DFT results

| Formula | Symmetry | Case | Theory | Remark | Result |
|---|---|---|---|---|---|
| otherwise H-terminated Si(110) | - | band of the antisymmetric Si-Cl stretch of Cl bonded to Si (2 modes per cell) at the reacting site after the step SiHCl3(g) → SiCl3* + H* (at two bonded surface atoms (bare Si and bare Si)), 1.3 nm² per periodic cell | PBEsol | the product may have lower forms | harmonic wavenumber (intensity-weighted mean) 550 cm-1 |
| alpha-GaN | - | F–H defect pair (F_i–H_i), charge 0, Cs symmetry, local vibrational mode: the 6th highest of 8, in a phonon gap | r2SCAN | its lab check passed, but had no case like this | harmonic wavenumber 521 cm-1; harmonic wavenumber (D in place of the defect's H) 468 cm-1; harmonic wavenumber (¹⁵N in place of ¹⁴N at an N 1.01 Å from the defect's H) 511 cm-1 |
| otherwise H-terminated Ge(110) | - | band of the bend of SiH bonded to two Cl and Ge (the higher in wavenumber of 2 such; one mode per cell) at the reacting site after the step SiH2Cl2(g) → SiHCl2* + H* (at two bonded surface atoms (bare Ge and bare Ge)), 1.4 nm² per periodic cell | rev-vdW-DF2 | the product may have lower forms | harmonic wavenumber 747 cm-1 |
| alpha-quartz SiO2 | P3221 | Mg–H defect pair (Mg_Si–H_i), charge -1, C1 symmetry, local vibrational mode: the 2nd highest of 3, a bend or wag of H across its bond to O, in a phonon gap | HSE06 at r2SCAN's lattice | its lab check passed, but had no case like this | harmonic wavenumber (72-site cell, one k-point) 1035 cm-1 |
| 4H-SiC | P63mc | P–C defect pair (P_C–C_i), 4H polytype, charge -1, C1 symmetry, local vibrational mode: the 2nd highest of 2 | r2SCAN | - | harmonic wavenumber 1024 cm-1; harmonic wavenumber (¹³C in place of ¹²C at the defect's C) 1013 cm-1; harmonic wavenumber (¹³C in place of ¹²C at a C 1.47 Å from the defect's C) 1009 cm-1 |
| aminated monoclinic HfO2(001), with 3.8 bridging NH2 and 3.8 bridging OH per nm² | - | band of the twist of NH2 bonded to two Hf (mixed with the wag of NH2 bonded to two Hf; 4 modes per cell), 1.1 nm² per periodic cell | r2SCAN+rVV10 | such values missed their lab check in r2SCAN+rVV10 | harmonic wavenumber (intensity-weighted mean) 687 cm-1; harmonic wavenumber with D in place of H 489 cm-1 |
| ZB GaAs | - | B dopant on an As site (B_As), charge 0, C3v symmetry, local vibrational mode: the 2nd highest of 2 | r2SCAN | less sure, as it changed much in a smaller cell | harmonic wavenumber 335 cm-1; harmonic wavenumber (¹⁰B in place of ¹¹B at the defect's B) 348 cm-1 |
| cubic In2O3 | - | H–O defect pair (H_i–O_i), charge -1, C3 symmetry, local vibrational mode: the 2nd highest of 5, a bend or wag of H across its bond to O, 2-fold degenerate | HSE06 at r2SCAN's lattice | - | harmonic wavenumber 875 cm-1 |
| wurtzite ZnO | P63mc | N interstitial defect (N_i), charge 0, Cs symmetry, local vibrational mode: the 3rd highest of 3, in a phonon gap | PBEsol at r2SCAN's lattice | its lab check passed, but had no case like this | harmonic wavenumber 329 cm-1 |
| hydroxylated α-Al2O3(0001) slab bearing 15.3 bridging OH per square nanometer of surface | - | band of the antisymmetric Si-H stretch of SiH3 bonded to O (2 modes per cell) at the reacting site after the step O-H* + SiH3(NSi2H6) → O-SiH3* + disilazane, 1.4 nm² per periodic cell | r2SCAN+rVV10 | such values missed their lab check in r2SCAN+rVV10; the product may have lower forms | harmonic wavenumber (intensity-weighted mean) 2176 cm-1; anharmonic wavenumber (Morse estimate) 2097 cm-1; harmonic wavenumber with D in place of H 1569 cm-1 |
| 2H-MoS2 | P63/mmc | interstitial H, 2H polytype, at the measured lattice, charge +1, C3v symmetry, local vibrational mode: the 2nd highest of 2, a bend or wag of H across its bond to S, 2-fold degenerate | HSE06 | - | harmonic wavenumber 562 cm-1 |
| HfZrO4 | Pc | Sc on Hf's site next to interstitial H, polar orthorhombic phase, Hf and Zr in alternate (001) planes, charge 0, C1 symmetry, local vibrational mode: the 2nd highest of 3, a bend or wag of H across its bond to O | r2SCAN | - | harmonic wavenumber 891 cm-1; harmonic wavenumber (¹⁸O in place of ¹⁶O at an O 0.97 Å from the defect's H) 889 cm-1 |
| β-Si3N4(0001) with 6.0 NH2 and 6.0 NH per nm² | - | band of the symmetric N-H stretch of weakly hydrogen-bonded NH2 bonded to Si (5 modes per cell) at the reacting site before the step N-H* + Hf(NEtMe)4 → N-Hf(NEtMe)3* + HNEtMe, 1.5 nm² cell | PBEsol | such values missed their lab check in r2SCAN+rVV10 | harmonic wavenumber (intensity-weighted mean) 3367 cm-1 |
| rutile GeO2 | - | H interstitial defect (H_i), charge +1, Cs symmetry, local vibrational mode: the 3rd highest of 4, a bend or wag of H across its bond to O | HSE06 at r2SCAN's lattice | - | harmonic wavenumber 964 cm-1 |
| clean AlAs(110) | - | band of the antisymmetric C-H stretch of CH3 bonded to C (6 modes per cell) at the reacting site after the step AsH2C(CH3)3(g) → AsHC(CH3)3* + H* (at two bonded surface atoms (bare Al and bare As)), 1.4 nm² per periodic cell | PBEsol | the product may have lower forms | harmonic wavenumber (intensity-weighted mean) 2991 cm-1 |
| AlN(0001) slab with its topmost Al atoms present as 75% Al–OH and 25% Al–H2O | - | band of the O-H stretch of hydrogen-bonded OH bonded to Al (one mode per cell), 1.0 nm² per periodic cell | r2SCAN+rVV10 | the slab has an unscreened polarization field; noisy force constants | harmonic wavenumber 3669 cm-1; harmonic wavenumber with D in place of H 2670 cm-1 |
| cuprite Cu2O | - | Na–H defect pair (Na_Cu–H_i), charge 0, C1 but nearly Cs symmetry, local vibrational mode: the 2nd highest of 3 | HSE06 at r2SCAN's lattice | - | harmonic wavenumber 790 cm-1 |
| hydroxylated monoclinic ZrO2(-111) slab carrying 4.5 bridging OH groups per square nanometer | - | band of the bend of OH bonded to two Zr (the higher in wavenumber of 2 such; 5 modes per cell) at the reacting site before the step O-H* + HfCl4 → O-HfCl3* + HCl, 1.3 nm² per periodic cell | r2SCAN+rVV10 | such values missed their lab check in r2SCAN+rVV10 | harmonic wavenumber (intensity-weighted mean) 773 cm-1; harmonic wavenumber with D in place of H 577 cm-1 |
| H/diamond(111) (one H on each outermost C) | - | gain peak (mostly the bend of CH bonded to three C) in the infrared difference spectrum (after less before, reacting groups only, field normal to the surface, 20 cm-1 line width) of the step C-H* + MoO2Cl2 → C-MoO2Cl* + HCl, 0.9 nm² per periodic cell | r2SCAN+rVV10 | the product may have lower forms | harmonic wavenumber 1316 cm-1 |
| hexagonal La2O3 | P-3m1 | H–H defect pair (H_i–H_i), charge +2, at a 4-fold site of O, C1 but nearly Cs symmetry, local vibrational mode: the 2nd highest of 6, shared by the defect's H and H | r2SCAN | - | harmonic wavenumber 3107 cm-1; harmonic wavenumber (D in place of H at both of the defect's H) 2271 cm-1; harmonic wavenumber (¹⁸O in place of ¹⁶O at an O 0.99 Å from the defect's H) 3098 cm-1 |
| gaseous ZnHI⁺ | - | doublet, cation of: hydridoiodozinc | ωB97X-D3(BJ) | - | harmonic wavenumber (mode 1 of 4 in ascending order) 199 cm-1; harmonic wavenumber (mode 2 of 4 in ascending order) 310 cm-1; harmonic wavenumber (mode 3 of 4 in ascending order) 331 cm-1; harmonic wavenumber (mode 4 of 4 in ascending order) 2046 cm-1 |